Calculated properties

anisotropic Eliashberg theory in PBEsol gives NaCl-type HfC a critical temperature within the anisotropic Migdal–Eliashberg formalism of 0.0 K.

anisotropic Eliashberg theory in PBEsol predicts that TiSnTe in P4/nmm, no. 129 has a critical temperature within the anisotropic Migdal–Eliashberg formalism of 0.0 K.

anisotropic Eliashberg theory in PBEsol predicts that LaIr2B2C in I4/mmm, no. 139 has a critical temperature within the anisotropic Migdal–Eliashberg formalism of 0.4 K.